First-principles data

TM gives Al3NiCo4 in P4mm (shear strain of +1.12% between the [001] and [100] directions) an average DOS within approximately ±0.2 eV of the Fermi level of 0.403 states/eV per atom, a spin polarization near the Fermi level of 0.52 % and a maximum spin magnetic moment on a single atom of 1.831 μ_B. LDA (VWN) gives NbSe in P4/nmm an average DOS within approximately ±0.2 eV of the Fermi level of 0.978 states/eV per atom. PBEsol gives Cd3Y in Cmcm (pressure: 2 GPa) an average DOS within approximately ±0.2 eV of the Fermi level of 0.572 states/eV per atom. r2SCAN+SOC gives ZnRu5Hf4 in P4/mmm an average DOS within approximately ±0.2 eV of the Fermi level of 0.340 states/eV per atom. rVV10 predicts that Zr4CuIn3 in P4/mmm (on the lattice of Zr4AuIn3) has an average DOS within approximately ±0.2 eV of the Fermi level of 0.674 states/eV per atom. LDA+SOC gives Ni3Sb in P6_3/mmc (pressure: 20 GPa) an average DOS within approximately ±0.2 eV of the Fermi level of 0.676 states/eV per atom. r2SCAN gives BiNi6Sc in P4/mmm an average DOS within approximately ±0.2 eV of the Fermi level of 0.555 states/eV per atom. r2SCAN+rVV10 predicts that Sn2NbSSe5 in P3m1 (pressure: 3 GPa) has an average DOS within approximately ±0.2 eV of the Fermi level of 0.251 states/eV per atom. OFR2 gives SrCa3Ir2Ag2N2 in Fmmm an average DOS within approximately ±0.2 eV of the Fermi level of 0.417 states/eV per atom. LDA (VWN) predicts that AgRu5Nb4 in C2/m has an average DOS within approximately ±0.2 eV of the Fermi level of 0.621 states/eV per atom. r2SCAN gives ZrNiSi in P63mc (on the lattice of ZrPdSi) an average DOS within approximately ±0.2 eV of the Fermi level of 0.245 states/eV per atom. HSE06 gives cubic perovskite NbBaO3 (pressure: 2 GPa) an average DOS within approximately ±0.2 eV of the Fermi level of 0.170 states/eV per atom.